Computed values

Neutral antisite selenium on the tellurium sublattice (Se<sub>Te</sub>) (next to 3 Mo) in TiMoSe<sub>2</sub>Te<sub>2</sub> (space group P3m1) (24-atom cell, from the pure elements) was studied in PBE+rVV10L (remark: doubtful: it includes the strain energy of another functional's geometry), where its formation energy equals -0.54 eV.

Within DFT (PBEsol), the (101) face of Ba<sub>2</sub>Mg (space group I4/mcm) (5.6 Å film) is found to have a density of states within about 0.2 eV of the Fermi level of 1.751 states/eV per atom.

MoSeTe (space group P6<sub>3</sub>mc) was studied in rev-vdW-DF2, where its volume equals 22.8 Å³/atom.

The (010) surface of Ge2BiSbTe5 (space group Cm) (12.3 Å film) was studied in DFT (PBEsol), where its theoretical band gap equals 0.58 eV.